Computed values

## silicon-I, Ag<sub>Si</sub> center, charge state 0, total spin 1/2, point group approx. Cs
PBEsol on HSE06 geometries results
remark: not the lowest state that a search found; not HSE06's ground state; may be spin-contaminated; sensitive to the k-mesh
integrated spin density summed over all Ag sites: 0.14 electrons
integrated spin density summed over all Si sites: 0.86 electrons

## alpha-quartz silicon dioxide (P3<sub>2</sub>21), Ag<sub>Si</sub> center, q = -2, S = 1/2, approximately C2 symmetry
r2SCAN on HSE06 geometries results
integrated spin density summed over all Ag sites: 0.54 electrons
integrated spin density summed over all O sites: 0.45 electrons
integrated spin density summed over all Si sites: 0.01 electrons

## wurtzite zinc(II) oxide (P6<sub>3</sub>mc), Ag<sub>Zn</sub> center, charge state 0, total spin 1/2, approximate point group C3v
r2SCAN on HSE06 geometries results
integrated spin density summed over all Ag sites: 0.38 electrons
integrated spin density summed over all O sites: 0.58 electrons
integrated spin density summed over all Zn sites: 0.04 electrons